Calculated properties

Al2PSb (P3m1, trigonal), -1.5% axial strain in the [11-20] direction by r2SCAN => average electron effective mass 0.19 m0